Computed values

At the r2SCAN level, a germanium atom occupying a phosphorus lattice site in cubic BP (in the q = -1 charge state) shows a Ge-B bond length (4 nearest B atoms) of 2.05 angstrom and a spring constant along the Ge–B axis for each of the 4 nearest B atoms of 9.8 eV/Å².